[r2SCAN] orthorhombic InC2N3 (Ama2): ε∞ = 4.73
[r2SCAN] tetragonal InCsO2 (I-42d): ε∞ = 3.53, wavenumber of the lowest optical phonon at the Γ point = 65 cm⁻¹, highest Γ-point phonon frequency including LO–TO splitting = 686 cm⁻¹
[HSE06] orthorhombic TiNF (Imma): ε∞ = 4.92, wavenumber of the lowest optical phonon at the Γ point = -102 cm⁻¹, highest Γ-point phonon frequency including LO–TO splitting = 876 cm⁻¹
[r2SCAN] ScAl2CON (R-3m): ε∞ = 6.71, min. optical phonon freq. = 116 cm⁻¹, highest Γ-point phonon frequency including LO–TO splitting = 833 cm⁻¹, largest principal refractive index = 2.66, largest principal Born effective charge of Sc = 4.84 e